First-principles data

the La4Te3S (11-20) surface in R-3m (d_slab = 10.9 Å) was studied in N12 (remark: doubtful: it includes the strain energy of another functional's geometry), where its specific surface energy equals 0.76 J/m2.
The (110) surface of Sc3ZnAl2 in P4/mmm (9.3 Å film) was studied in DFT-HSE06 (remark: doubtful: it includes the strain energy of another functional's geometry), where its specific surface energy equals 1.40 J/m2.